Crystal	Symmetry	Functional	Remark	Result
ordered Ga0.75Al0.25P0.75As0.25	P3m1	DFT (LDA)	doubtful: it includes the strain energy of another functional's geometry	formation enthalpy -0.42 eV/atom
Mn2Te3	R-3	DFT-HSE06	-	theoretical band gap E_g 0.00 eV
Cd4MgS6Zn	P3m1	vdW-DF2	doubtful: it includes the strain energy of another functional's geometry	formation enthalpy -0.99 eV/atom
N4Zr3	Fd-3m	PET-OMat-S (machine-learned potential)	-	formation enthalpy -1.60 eV/atom